crystal & space group & system & theory & remark & electron affinity [eV] \\
\hline
barium silicide (Ba$_2$Si) & Pnma, No. 62 & (001)-oriented surface, film thickness 19.9 Å & r2SCAN+D3(BJ) & - & 1.78 \\
K$_2$HOBr & P2$_1$/m, No. 11 & (010)-oriented surface, film thickness 6.3 Å & DFT-HSE06 & - & 1.25 \\
NbOBr$_2$ & - & substitutional In on the Nb site (In$_{Nb}$) in a sheet, 1 out of 8 & HISS+SOC & - & 5.12 \\
barium calcium sulfide (BaCaS$_2$) & P6$_3$/mmc, No. 194 & (11$\bar{2}$0)-oriented surface, film thickness 6.2 Å & DFT (LDA) & - & 1.66 \\
Sb6S4Se2Te3 & - & sheet & DFT-HSE06 & doubtful & 4.21 \\
ZrSn$_4$S$_2$Se$_8$ & Cm, No. 8 & 2D sheet, 2-layer-thick film & r2SCAN+D3(BJ) & - & 5.66 \\
scheelite EuVO$_4$ & - & (001)-oriented surface, film thickness 8.5 Å & DFT-r2SCAN & - & 7.03 \\
zircon-type LuVO$_4$ & - & (100)-oriented surface, film thickness 7.0 Å & DFT-PBEsol & - & 4.38 \\
RbNa$_2$Bi intermetallic & Fm$\bar{3}$m, No. 225 & (110)-oriented surface, film thickness 14.1 Å & DFT-HSE06 & - & 2.90 \\
TiSnS4 & Imma & (110) surface, 5.0 Å film & DFT-PBEsol & - & 5.29 \\
FrPbCO$_3$F & P$\bar{6}$m2, No. 187 & (11$\bar{2}$0)-oriented surface, film thickness 13.5 Å & DFT-HSE06 & - & 1.58 \\
orthorhombic perovskite ZnGeO$_3$ & - & (001)-oriented surface, film thickness 5.0 Å & DFT-PBEsol & - & 5.14 \\
BeCdSn2As4 & I-4 & (100) surface, 8.7 Å film & DFT-HSE06 & - & 3.86 \\
antifluorite Rb2O & Fm-3m & (110) surface, 4.7 Å film & DFT-r2SCAN & - & 0.96 \\
InSb5Te9 & Cm & sheet, 1 layer & HISS & doubtful & 4.53 \\
GaAlPAs & P3m1, No. 156 & (11$\bar{2}$0)-oriented surface, film thickness 3.9 Å & MS2 & - & 3.68 \\